DFT results

Pd5Au7 (P2/m) / r2SCAN meta-GGA / E_f -0.11 eV per atom
magnesium cadmium zinc telluride (Mg3CdZn2Te6) (Cm) / r²SCAN+rVV10 / incompressibility 43 GPa
Sc3B3N (C2/m) / DFT (PBEsol) / modulus of rigidity 157 GPa / elastic modulus (E) 362 GPa
ZnSnTeO6 (P42nm), temperature: 300 / Boltzmann equation in r²SCAN / directionally averaged lattice thermal conductivity κ_L at 300 K from the r2SCAN phonon BTE 14.28 W m-1 K-1 / lattice thermal conductivity along the least conductive direction at 300 K (r2SCAN) 14.1 W m-1 K-1 / highest-to-lowest directional ratio of lattice thermal conductivity κ_l at 300 K obtained by solving the BTE with r2SCAN force constants 1.04 / mean relative spectral width of the phonon modes at 300 K from Boltzmann transport theory at the r²SCAN level 1.26 % / Wigner coherence term as a fraction of the total lattice thermal conductivity at 300 K (r2SCAN, Boltzmann transport) 2.31 %
tantalum tungsten nickel boride (TaWNi2B2) (Pmn21) / r2SCAN meta-GGA / E_f -0.53 eV per atom
intermetallic Rh3AlBi2 (P-62m), spin-orbit: if heavy / the Boltzmann equation for a metal (on r²SCAN's electron-phonon coupling, with PBEsol's spin-orbit correction) / phonon contribution to the electrical resistivity at 300 K at the r2SCAN level, with any spin-orbit coupling (SOC) correction included 26.46 μΩ·cm / electrical resistivity due to phonon scattering at 300 K along the least resistive direction 10.15 μΩ·cm / ρ_max/ρ_min over crystal directions 13.30 / electron MFP at 300 K (r²SCAN, incl. SOC correction if any) 5.2 nm / r2SCAN Drude scattering time τ of electrons at 300 K, including any SOC correction 8.6 fs / r2SCAN square-wire resistivity ρ (w = 8 nm, T = 300 K, any SOC correction included) 12.1 μΩ·cm
NdAsSe (Pnma) / r²SCAN+rVV10 (remark: without LO-TO splitting) / ω_max(Γ) 253 cm^-1
MgB2S4 (Imma) / a learned potential, quasi-harmonic to first order, on a structure that the potential relaxed and DFT didn't / thermal expansion coefficient along the c axis at 300 K from a machine-learned potential 3.6 10⁻⁶/K
MgSe (magnesium selenide) (P63mc), temperature: 300, grain: 20 / Boltzmann equation in PET-MAD, on a structure that the potential relaxed and DFT didn't / mean phonon thermal conductivity κ_ph at 300 K and 20 nm grain size from the Boltzmann transport equation with a machine-learned interatomic potential 5.22 W m-1 K-1
Ni10Ge3O16 (R-3m), temperature: 300 / HSE06 hybrid DFT / fraction of the scattering of heat-carrying phonons arising from four-phonon (4ph) processes in an HSE06 Boltzmann transport calculation at 300 K 3.1 % / cutoff MFP giving half of the total lattice thermal conductivity at 300 K by the BTE with the HSE06 hybrid functional 107.0 nm
CoO2 (cobalt(IV) oxide) (Pnma), (110) slab / r2SCAN meta-GGA / vacuum work function 7.18 eV
K2SiS4 (P-1) / r2SCAN meta-GGA / computed energy gap 2.84 eV
barium strontium lanthanum oxide (BaSrLa2O4) (P4/mmm), (102) slab / r2SCAN meta-GGA (remark: perhaps lowered by a distortion) / specific surface energy 0.70 J/m2
aluminum niobium oxide (AlNb3O6) (P6322) / HSE06 hybrid DFT / computed energy gap 2.03 eV
Sn2GeTe3 (Pnma) / HSE06 hybrid DFT / computed energy gap 0.77 eV
CsPrMgCd2S5 (P3m1), carriers: electrons / PBEsol, with HSE06's band energies / share of electron resistivity from LA and TA phonon scattering (nearest 5%) 0.00 % / DOS effective mass m*_d of electrons with HSE06 band energies 0.31 mₑ